1. 3C-SiC (F-43m), substitutional titanium impurity at the silicon site, neutral charge state: PBEsol (partly with r²SCAN force constants) + T-matrix and Boltzmann transport (remark: the same calculation in r2SCAN missed its lab check; may not be converged in the phonon mesh; from a small supercell, whose images affect the defect strongly) threshold defect concentration (lowering the lattice thermal conductivity at 300 K by 10%) 6.6e+18 cm⁻³, threshold defect concentration (lowering the lattice thermal conductivity at 300 K by 50%) 1.3e+20 cm⁻³
2. wurtzite AlN (P63mc), interstitial Fe, neutral, 2 unpaired electrons, averaged over directions: r²SCAN + T-matrix and Boltzmann transport (remark: this method missed its lab check; leaves out scattering by the defect's spin or reorientation) threshold defect concentration (lowering the lattice thermal conductivity at 300 K by 10%) 3.9e+18 cm⁻³, threshold defect concentration (lowering the lattice thermal conductivity at 300 K by 50%) 6e+19 cm⁻³
3. corundum (Al2O3), substitutional tungsten impurity at the aluminum site, q = +3, w/o free-carrier scattering, directional avg.: r²SCAN + T-matrix and Boltzmann transport (remark: this method missed its lab check on dopants that give free carriers; the defect's scattering is probably a little low) threshold defect concentration (lowering the lattice thermal conductivity at 300 K by 10%) 1e+19 cm⁻³, threshold defect concentration (lowering the lattice thermal conductivity at 300 K by 50%) 1.7e+20 cm⁻³
4. zinc-blende Ge0.5Si0.5, substitutional bromine impurity at the germanium site, ordered structure, +1 charge state, electron-phonon scattering neglected: PBEsol (partly with r²SCAN force constants) + T-matrix and Boltzmann transport (remark: the same calculation in r2SCAN missed its lab check on dopants that give free carriers; rough, as its electronic state depends on the k-points; the real, disordered material conducts heat much less well) threshold defect concentration (lowering the lattice thermal conductivity at 300 K by 10%) 1.1e+18 cm⁻³, threshold defect concentration (lowering the lattice thermal conductivity at 300 K by 50%) 2.6e+19 cm⁻³
5. cubic C (Fd-3m), substitutional molybdenum dopant, charge-neutral, N↑ − N↓ = 2: r²SCAN + T-matrix and Boltzmann transport (remark: this method missed its lab check; leaves out scattering by the defect's spin or reorientation) threshold defect concentration (lowering the lattice thermal conductivity at 300 K by 10%) 1.3e+18 cm⁻³, threshold defect concentration (lowering the lattice thermal conductivity at 300 K by 50%) 1.8e+19 cm⁻³
6. c-BN, interstitial oxygen atom, charge state -2, free-carrier scattering neglected: HSE06 (partly with r²SCAN force constants) + T-matrix and Boltzmann transport (remark: the same calculation in r2SCAN missed its lab check on dopants that give free carriers; the defect's scattering is probably a little low) threshold defect concentration (lowering the lattice thermal conductivity at 300 K by 10%) 3e+18 cm⁻³, threshold defect concentration (lowering the lattice thermal conductivity at 300 K by 50%) 4.3e+19 cm⁻³